Calculated properties

Crystal, Space group, Case, Method, Remark, Result
Hf-Nb-Al compound Hf3NbAl8, Cm, "point defect Si(Al) (site 2 of 4), 1 in every 24 substituted", GGA-PBEsol, -, DOS near E_F (about ±0.4 eV) 0.448 states/eV per atom
tetragonal PbTiO3, P4mm, "point defect Sn(Pb), 1 in every 8 substituted", r²SCAN, -, ΔE_sub 0.35 eV
Cs2PtHgBr6, I4/mmm, -, GGA-PBEsol, -, atomic volume 33.2 A^3/atom
Ti-W-Ru compound Ti4WRu3, P4/mmm, "point defect Mn(Ti) (8-fold site), 1 in every 16 substituted", GGA-PBEsol, -, DOS near E_F (about ±0.4 eV) 0.632 states/eV per atom; spin polarisation near the Fermi level 13.15 %; net spin magnetisation per cell 3.37 μ_B; largest atomic spin magnetic moment 3.120 μ_B
Mg-Zr-Pt compound Mg3ZrPt2, Pmc21, "(110) facet, film 7.4 angstroms in thickness", GGA-PBEsol, -, DOS near E_F (about ±0.2 eV) 0.639 states/eV per atom
Ti-Ta-Mo compound TiTa2Mo3, P4/mmm, "(110) facet, film 9.0 angstroms in thickness", GGA-PBEsol, -, E_surf 2.71 J/m^2
LaAgGeTe3, P21/m, "point defect Sb(Te) (next to 3 Ge and 2 La), 1 in every 12 substituted", LDA, -, calculated max. energy gap near E_F 0.692 eV; calculated HOMO-LUMO gap 0.000 eV
PdNi2S4 (palladium nickel sulfide), I41/amd, -, vdW-DF3-opt1, -, DOS near E_F (about ±0.4 eV) 0.557 states/eV per atom
Mg3BN3, P4/mmm, "point defect In(B), 1 in every 8 substituted", HSE06, -, calculated HOMO-LUMO gap 1.123 eV
Ti6O7 (titanium oxide), C2/m, "point defect Se(O) (site 3 of 4), 1 in every 14 substituted", AM05+U, -, DOS near E_F (about ±0.4 eV) 0.390 states/eV per atom
Y6As2SbBi3, P-1, "point defect Ca(Y) (next to 3 As and 3 Bi), 1 in every 18 substituted", HSE06, -, DOS near E_F (about ±0.4 eV) 0.137 states/eV per atom
MgSnPb3Se5 (magnesium tin lead selenide), Cm, -, SCAN+rVV10, doubtful: it includes the strain energy of another functional's geometry, mixing energy relative to MgPb4Se5 and MgSn4Se5 in the C2/m structure -1.963 meV atom⁻¹
SnZnSe2 (tin zinc selenide), Pmmn, "neutral point defect Sn(Zn), 32 atoms per supercell, pure elements as reference", r²SCAN, -, E_f 1.46 eV
Nb-Rh-Al compound NbRhAl2, -, "slab model of the (110) surface, approximately 8 Å thick, indexed in the unit cell of the ordered structure", MS-B86bl, -, work function Φ 4.26 eV
Sr3CoRh2Ir3Ge6, F222, -, MS-PBEl, doubtful: it includes the strain energy of another functional's geometry, mixing energy relative to SrRhIrGe2 and SrCoIrGe2 in the I-4m2 structure -1.759 meV atom⁻¹
Pt-Co-Ni-Ga compound Pt4CoNi3Ga4, P-1, -, r²SCAN, -, formation energy from the elements -0.46 eV/atom